transition-state theory on HSE06-D3(BJ)//r2SCAN+rVV10 predicts that the reaction [C8H17O3P]H* + Hf(NMe2)4 → [C8H17O3P]Hf(NMe2)3* + HNMe2 (Hf(NMe2)4 = tetrakis(dimethylamido)hafnium) at a full inhibitor layer of octylphosphonic acid (bound by OctPO3H2 + OH* → PC8H18O3* + H2O; 4.1 per nm²) on non-crystalline SiO2 with 4.1 surface OH groups per square nanometer (surface cell area 1.45 nm², p = 10 Pa) (remark: not checked against measurements; a product has no bond to the surface, and might desorb; one patch of a glass that a learned potential made; other bonds change too; the slab has a lower form; with estimated vibrations) has a log10(r_net / s⁻¹) per site at 150 °C, competing reactions neglected of -23.6, a log10(r_net / s⁻¹) per site at 250 °C, competing reactions neglected of -20.2 and a log10(r_net / s⁻¹) per site at 350 °C, competing reactions neglected of -17.8.
RPBE//r2SCAN+rVV10 gives the reaction C2H5S* → C2H5* + S* at a full inhibitor layer of diethyl disulfide (bound by Et2S2 → 2 C2H5S*; 2.5 per nm²) on bare Ru(0001) surface (lateral cell area: 1.57 nm²) (remark: r2SCAN+rVV10 missed its lab check on layers' densities and losses; the products may lie far above their lowest places) a ΔE_rxn to the adsorbed products of 0.16 eV.
ωB97M-V//r2SCAN+rVV10 predicts that the reaction O-H* + HfCl4 → O-HfCl3* + HCl at a full inhibitor layer of aniline (bound by aniline + NH2* → C6H6N* + NH3; 3.8 per nm²) on aminated monoclinic HfO2(001), with 3.8 bridging NH2 and 3.8 bridging OH per nm² (1.06 nm² cell) (remark: not checked against measurements; from a constrained structure, not a true saddle; the slab has a lower form; the true top may be higher) has a saddle-point energy relative to the isolated reactants of 1.21 eV, an energy barrier with respect to the adsorbed state of 2.44 eV and a change in transition-state energy due to the inhibitor (inhibited − uninhibited, most favorable site on each) of 2.58 eV.
transition-state theory on rev-vdW-DF2//r2SCAN+rVV10 predicts that the reaction C8H17S* + H2O → OctSH + OH* at a full inhibitor layer of 1-octanethiol (bound by OctSH → C8H17S* + ½ H2; 6.1 per nm²) on bare W(110) surface (surface cell area 1.48 nm², p = 10 Pa) (remark: r2SCAN+rVV10 missed its lab check on layers' densities and losses; a higher saddle may lie on the way; other bonds change too) has a log10(r_net / s⁻¹) per site at 150 °C, competing reactions neglected of -16.9, a log10(r_net / s⁻¹) per site at 250 °C, competing reactions neglected of -12.0, a log10(r_net / s⁻¹) per site at 350 °C, competing reactions neglected of -8.7 and a log10(r_net / s⁻¹) per site at 450 °C, competing reactions neglected of -6.8.
transition-state theory on HSE06-D3(BJ)//r2SCAN+rVV10 gives the reaction aniline → NHPh* + H* (by N-H scission) on H/Ge(100)-(2×1) at one H per dimer atom (surface cell area 1.28 nm², p = 10 Pa) (remark: r2SCAN+rVV10 missed its lab check on sticking probabilities) an Arrhenius activation energy of the surface reaction starting from the adsorbed state at 250 °C of 1.12 eV, a lg(k/s⁻¹) for the reaction starting from the adsorbed state, 250 °C of 0.6, a log10(k_−1/s⁻¹) for the reverse step at 250 °C of 5.4 and a log10(r_fwd / s⁻¹) per site at 250 °C, reverse reaction neglected of -7.4.
rev-vdW-DF2//r2SCAN+rVV10 gives the reaction MoO2Br2 → MoO2Br* + Br* (with one of the surface's O pulled off it and onto the Mo in the product's settled form) on (0001) surface of wurtzite CoO bearing 5.7 bridging OH groups per square nanometre, representing cobalt native oxide (lateral cell area: 1.40 nm²) (remark: r2SCAN+rVV10 missed its lab check on barriers; a lower path may exist; an unconfirmed saddle; this method nearly closes the oxide's gap) a saddle-point energy relative to the isolated reactants of -1.79 eV.
transition-state theory on optB88-vdW//r2SCAN+rVV10 gives the reaction [C4H9S]* + TiBr4 → Br* + [C4H9S]TiBr3 at a full inhibitor layer of butanethiol (bound by BuSH → C4H9S* + ½ H2; 6.1 per nm²), less one molecule per cell, on bare Cu(111) surface (surface cell area 1.48 nm², p = 10 Pa) (remark: not checked against measurements; from a constrained structure, not a true saddle; the top may be a constrained point on the way into the layer; with estimated vibrations) a lg(k/s⁻¹) for the reaction starting from the adsorbed state, 400 °C of 2.4 and a decadic logarithm of the reaction probability per incident molecule at 400 °C of -8.2.
optB88-vdW//r2SCAN+rVV10 gives trimethylindium adsorbed on a full inhibitor layer of (dimethylamino)trimethylsilane (bound by SiMe3(NMe2) + H* → SiC3H9* + C2H7N; 2.7 per nm²) on amorphous Al2O3 with 7.2 OH per nm² (1.11 nm² cell) (remark: not checked against measurements; one patch of a glass that a learned potential made; the slab has a lower form) a molecular adsorption energy, E(surface + molecule) − E(surface) − E(molecule) of -0.83 eV.
HSE06-D3(BJ)//r2SCAN+rVV10 predicts that the reaction O-H* + MoOCl4 → O-MoOCl3* + HCl on Si0.5Ge0.5(100), with OH on each dimer's Si and H on its Ge, on alternate sides of the row (1.22 nm² cell) (remark: not checked against measurements; its electronic state is in doubt; one random arrangement of the alloy) has a final-state energy with products adsorbed, relative to reactants at infinite separation of -1.16 eV, a ΔE_rxn (separated reactants → separated products) of -0.92 eV and an E_des of the gaseous product of 0.24 eV.
transition-state theory on optB88-vdW//r2SCAN+rVV10 gives HfCl4 adsorbed on H/Si(110) (1 H on each first-layer Si) (lateral cell area: 1.25 nm²) (remark: not checked against measurements) a log10 of the rate constant for non-dissociative desorption in s⁻¹ at 150 °C of 11.5, a log10 of the rate constant for non-dissociative desorption in s⁻¹ at 250 °C of 12.4 and a log10 of the rate constant for non-dissociative desorption in s⁻¹ at 350 °C of 13.0.
r2SCAN+rVV10 gives an inhibitor layer of trichloro(propyl)silane (bound by Si(nPr)Cl3 → SiC3H7Cl2* + Cl*) on TiN (100), bare (lateral cell area: 1.78 nm²) (remark: this method missed its lab check on layers' densities and losses; its electronic state is in doubt) an areal density at saturation (limit: no sites left, or further molecules bound more than 0.7 eV less strongly than the first) of 1.7 molecules per nm².
r2SCAN+rVV10 gives the reaction Co(CO)3(NO) → Co(CO)2(NO)* + CO* on bare Co(0001) (0.84 nm² cell) (remark: this method missed its lab check on barriers) an energy barrier with respect to the adsorbed state of 0.09 eV and a saddle-point energy relative to the isolated reactants of -2.58 eV.
transition-state theory on r2SCAN+rVV10 gives (1-ethyl-1,4-cyclohexadiene)(ethylbenzene)ruthenium adsorbed on (0001)-oriented 4H-SiC whose topmost Si atoms each carry one chemisorbed H (lateral cell area: 0.98 nm²) (remark: not checked against measurements; crowded by its periodic images; on the hexagonally stacked one of this polytype's two terraces) a molecular desorption activation energy from the local Arrhenius slope at 250 °C of 0.63 eV, a base-10 logarithm of the Arrhenius A factor for non-dissociative desorption in s⁻¹ at 250 °C of 17.8, a log10 of the rate constant for non-dissociative desorption in s⁻¹ at 150 °C of 10.4, a log10 of the rate constant for non-dissociative desorption in s⁻¹ at 250 °C of 11.8 and a log10 of the rate constant for non-dissociative desorption in s⁻¹ at 350 °C of 12.8.
transition-state theory on r2SCAN+rVV10 gives the reaction RuO3(OH)* + H2 → RuHO2(OH)2* on disordered RuO2 layer on Ru(0001), with 3.8 OH per nm² (a model of ruthenium's native oxide), carrying the product of O-H* + RuO4 → O-RuO3(OH)* (surface cell area 1.57 nm², p = 10 Pa) (remark: not checked against measurements; one patch of a glass that a learned potential made; the reference surface relaxed to a lower form; the surface rearranged as it relaxed; with estimated vibrations) a log10 of the forward prefactor in s⁻¹ at 250 °C, with the adsorbed state as the initial state of 12.8 and a lg(k/s⁻¹) for the reaction starting from the adsorbed state, 250 °C of 2.1.
transition-state theory on rev-vdW-DF2//r2SCAN+rVV10 predicts that the reaction MoO2Cl2 → MoO2Cl* + Cl* at a full inhibitor layer of pyridine (bound by pyridine → C5H4N* + ½ H2; 4.6 per nm²) on bare Mo(110) (1.54 nm² cell, gas at 10 Pa) (remark: not checked against measurements; the adsorbed precursor is ionized, so this holds only at about one per cell; with estimated vibrations) has a lg(k/s⁻¹) for the reaction starting from the adsorbed state, 400 °C of 4.3.
transition-state theory on optB88-vdW//r2SCAN+rVV10 gives the reaction Hf(MeCp)2Me(OMe) → C14H19HfO* + H* (by C-H scission; Hf(MeCp)2Me(OMe) = methoxo(methyl)bis(methylcyclopentadienyl)hafnium) on NiAl (110), bare (surface cell area 0.92 nm², p = 10 Pa) (remark: r2SCAN+rVV10 missed its lab check on sticking probabilities) an Arrhenius activation energy of the surface reaction starting from the adsorbed state at 250 °C of 1.04 eV, a lg(k/s⁻¹) for the reaction starting from the adsorbed state, 250 °C of 2.7, a log10(k_−1/s⁻¹) for the reverse step at 250 °C of 6.2 and a decadic logarithm of the reaction probability per incident molecule at 250 °C of -5.7.